DFT results

r²SCAN predicts that AuCu3Rb4O8 (Cm) has an effective mass of electrons of 1.61 mₑ. HSE03 predicts that AlGaIn4Sb6 (Pmm2) (remark: doubtful) has a DOS near E_F (about ±0.4 eV) of 0.419 states/eV per atom. LDA gives Mo2WS6 (Cm) a harmonic mean of the directional hole effective masses of 0.805 mₑ. r²SCAN+SOC predicts that a Zn5Pd(010) slab (Cmmm) (17.3 Å slab) has a WF of 4.52 eV. HISS predicts that a Zn3TiZr2(101) slab (P4/mmm) (12.2 Å slab) has a DOS near E_F (about ±0.2 eV) of 0.585 states/eV per atom. SevenNet-0 (machine-learned potential) predicts that Ni5SiAs (P4/mmm) has a V/N of 11.9 Å3/atom. HSE gives Ti2CuH2 (I4/mmm) a DOS near E_F (about ±0.4 eV) of 0.372 states/eV per atom. SOGGA predicts that a Ni dopant on a Pd site in Sn3Au2Pd (R-3c) (sublattice concentration 1/4) has an energy of substitution of 0.67 eV.